S₄Sb₂Yb (No. 62); DFT-r2SCAN; magnitude of the Yb spin magnetic moment with spin-orbit coupling 0.39 μ_B
Ba₃LaIr₂O₉ (barium lanthanum iridium oxide) (No. 194); DFT-r2SCAN; magnitude of the Ir spin magnetic moment with spin-orbit coupling 0.17 μ_B; total spin magnetic moment with spin-orbit coupling 0.88 μB per formula unit
Rb₂LaPaSe₄ (rubidium lanthanum protactinium selenide) (No. 10); r2SCAN+rVV10; magnitude of the Pa spin magnetic moment with spin-orbit coupling 1.26 μ_B
Pu3I3Cl5 (Amm2); r2SCAN+rVV10; magnitude of the Pu spin magnetic moment with spin-orbit coupling 4.83 μ_B; total spin magnetic moment with spin-orbit coupling 5.20 μB per formula unit
K₄Np₃TiS₈ (potassium neptunium titanium sulfide) (No. 166); r2SCAN+rVV10; magnitude of the Np spin magnetic moment with spin-orbit coupling 3.41 μ_B; magnitude of the Ti spin magnetic moment with spin-orbit coupling 1.09 μ_B; total spin magnetic moment with spin-orbit coupling 12.62 μB per formula unit
Ni2PtCu (I-4m2); DFT-r2SCAN; magnitude of the Pt spin magnetic moment with spin-orbit coupling 0.27 μ_B; total spin magnetic moment with spin-orbit coupling 1.79 μB per formula unit
Ac₅Np₂S₁₂ (actinium neptunium sulfide) (No. 12); r2SCAN+rVV10; magnitude of the Np spin magnetic moment with spin-orbit coupling 2.42 μ_B
PbHgMnCl₆ (lead mercury manganese chloride) (No. 163); r2SCAN+U+rVV10; magnitude of the Mn spin magnetic moment with spin-orbit coupling 4.49 μ_B
Co2Ir (P6/mmm); DFT-r2SCAN; magnitude of the Co spin magnetic moment with spin-orbit coupling 2.07 μ_B; magnitude of the Ir spin magnetic moment with spin-orbit coupling 0.66 μ_B; total spin magnetic moment with spin-orbit coupling 4.55 μB per formula unit
F₄Pu₂Te (No. 166); r2SCAN+U; magnitude of the Pu spin magnetic moment with spin-orbit coupling 4.31 μ_B
Pd₂VTe₄ (palladium vanadium telluride) (No. 12); DFT-r2SCAN; magnitude of the V spin magnetic moment with spin-orbit coupling 2.05 μ_B
Zn3Ni4Sb2O12 (C2/c); r2SCAN+U; magnitude of the Ni spin magnetic moment with spin-orbit coupling 1.68 μ_B
Pb2YNpO6 (P21/c); r2SCAN+U; magnitude of the Np spin magnetic moment with spin-orbit coupling 1.65 μ_B
Li3Mg2US6 (C2/m); DFT-r2SCAN; magnitude of the U spin magnetic moment with spin-orbit coupling 1.09 μ_B
BaLaRh₂Sb₂ (barium lanthanum rhodium antimonide) (No. 164); r2SCAN+rVV10; magnitude of the Rh spin magnetic moment with spin-orbit coupling 0.23 μ_B
Ag4MnSb2S6 (P21/c); DFT-r2SCAN; magnitude of the Mn spin magnetic moment with spin-orbit coupling 4.36 μ_B